According to LDA, PdO<sub>2</sub>F<sub>2</sub> (space group P-1, no. 2) (ε<sub>biax</sub> = +0.8% in the (100) plane) has a direction-averaged hole mass m<sub>h</sub> (harmonic mean) of 3.129 m₀.
According to MS1, Ge<sub>2</sub>ZrTiO<sub>6</sub> (space group Pm, no. 6) has a direction-averaged hole mass m<sub>h</sub> (harmonic mean) of 1.683 m₀.
At the SCAN+rVV10 level, TlLiZnS2 (space group I-4m2) shows a direction-averaged hole mass m<sub>h</sub> (harmonic mean) of 0.464 m₀.
According to r2SCAN+rVV10, Mo<sub>4</sub>SSe<sub>3</sub>Te<sub>4</sub> (space group Cm, no. 8) (under +2.4% shear between [010] and [100]) has a direction-averaged hole mass m<sub>h</sub> (harmonic mean) of 1.564 m₀, a ΔE vs. the undeformed cell of 0.715 meV/atom and a shearing stress (τ) of 0.410 GPa.